First-principles data

GeAsSe in Pnna, orthorhombic, Ruᵢ defect
functional: HSE06 hybrid DFT
minimum Ru–As interatomic distance in charge state +2: 2.25 Å
minimum Ru–As interatomic distance in charge state +1: 2.26 Å
minimum Ru–As interatomic distance in charge state 0: 2.28 Å
minimum Ru–As interatomic distance in charge state -1: 2.26 Å
minimum Ru–Ge interatomic distance in charge state -3: 2.41 Å

polar orthorhombic HfO₂ in Pca2₁, orthorhombic, Hᵢ defect, charge +1, C1 symmetry, local vibrational mode: the 3rd highest of 3, a bend or wag of H across its bond to O
functional: HSE06 at r2SCAN's lattice
remark: may lie within the host's longitudinal optical band
harmonic vibrational wavenumber: 835 cm⁻¹

orthorhombic Pca2_1 ZrO₂:Ca (3.12% of cation sites) with compensating vacancies on 1.56% and additional uncompensated vacancies on 1.56% of the O sites, σ = 0, Zr₃₁CaO₆₂ SQS (one configuration), monodomain, direction 1 = longest axis, direction 3 = +P defined from the fluorite structure
functional: DFT (PBEsol)
remark: not checked against measurements
piezoelectric stress constant e33: -1.52 C/m2
piezoelectric stress constant e31: -1.00 C/m2
piezoelectric stress constant e32: -1.60 C/m2
piezoelectric stress constant e15: -0.14 C/m2
piezoelectric stress constant e24: 0.78 C/m2

Cu₂O(100) with 5.6 bridging OH/nm² (model of native copper oxide), reaction [C2H5O]* + Ru(tmm)(CO)3 → [C2H5O]Ru(tmm)(CO)2* + CO (Ru(tmm)(CO)3 = tricarbonyl(trimethylenemethane)ruthenium) at a full inhibitor layer of ethanol (bound by EtOH + OH* → C2H5O* + H2O; 5.6 per nm²), less one molecule per cell,, supercell area of 1.43 nm²
functional: r2SCAN+rVV10
remark: not checked against measurements; a higher saddle may lie on the way; a surface atom is drawn up, over an unknown barrier; an unconfirmed saddle
transition-state energy relative to the separated reactants: 2.07 eV
barrier height measured from the adsorbed state: 2.71 eV

Zn on Al(110) in pseudomorphic registry, θ = 1 ML
functional: r2SCAN+rVV10
electron work function: 4.29 eV
nearest-neighbor distance from the first layer to substrate Al: 2.67 Å
magnitude of the topmost atomic layer's Hirshfeld magnetic moment per atom (spin only): 0.00 μB

gas-phase reaction HfCp2(OtBu)2 → HfCp2(OH)(OtBu) + Me2C=CH2
functional: transition-state theory on ωB97M(2)//PBE0-D3(BJ)
remark: not checked against measurements
log10(k∞/s⁻¹) at 200 °C: -14.6
log10(k∞/s⁻¹) at 300 °C: -9.7
log10(k∞/s⁻¹) at 400 °C: -6.2

a-GaZnO (Ga:Zn = 1:5), Zn atom (bonded to 3 O; 3.89 Å from the defect) at an O vacancy holding one H (charge +1; as H on metal; the missing O was bonded to 4 Zn; nearest metals Zn at 1.7 Å, Zn at 2.1 Å, Zn at 2.8 Å, Zn at 3.2 Å and Zn at 3.6 Å)
functional: r2SCAN meta-GGA
remark: not checked against measurements; a learned potential made the glass; includes a lasting rearrangement of the glass; without the cell's charged background, about 0.2 eV higher per unit of positive charge; with the core hole its sign may differ
initial-state zinc 1s core-electron binding energy minus its mean value in the film without defects: 0.81 eV
defect-induced initial-state shift in the Zn 1s binding energy of the same atom: 0.25 eV

bare W(110), reaction Hf(NMe2)4 → C8H23HfN4* + H* (by C-H scission; Hf(NMe2)4 = tetrakis(dimethylamido)hafnium) at a full inhibitor layer of butanethiol (bound by BuSH → C4H9* + S* + ½ H2; 2.7 per nm²), 1.48 nm² cell
functional: rev-vdW-DF2//r2SCAN+rVV10
remark: not checked against measurements
transition-state energy relative to the separated reactants: 0.06 eV
barrier height measured from the adsorbed state: 0.84 eV
change in transition-state energy due to the inhibitor (inhibited − uninhibited, most favorable site on each): 3.10 eV
ΔE_rxn (separated reactants → adsorbed products): -0.27 eV